When Si substituting for Zr in a stack of amorphous ZrO$_2$ sandwiched between TiN(001) electrodes, with 5.2 nm⁻² of excess O (2.5 Å from the terminating plane of the electrode at interface 1, local bonding 1 N + 6 O, density per area 8.6×10¹³ cm⁻²) is calculated with LAK (remark: one site in one model), the number of Bader electrons that the electrode gains from the defect is -0.15 and the Bader charge of the Si atom is 3.34 e.

We ran DFT-HSE06 on H_O in the Ru(0001)/a-Al$_2$O$_3$/Ru(0001) stack (in a-Al$_2$O$_3$, 8.1 Å from the outermost atomic plane of the electrode at interface 1, coordinated by 3 Al, 10.5×10¹³ cm⁻²) (remark: one site in one model; includes another atom's leaving its site; run without spin) and found that its number of Bader electrons that the electrode gains from the defect is 0.60, its length of the H atom's shortest bond, to Al is 1.720 Å and its Bader charge of the H atom is -0.78 e.

When interstitial F in a stack of amorphous SiO2 between TaN(001) electrodes with 4.0 more O per nm² (1.7 Å from the electrode's outer plane at interface 1, 8.0×10¹³ per cm²) is calculated with LAK (remark: one site in one model), the number of Bader electrons that the electrode gains from the defect is -0.53 and the Bader charge of the F atom is -0.73 e.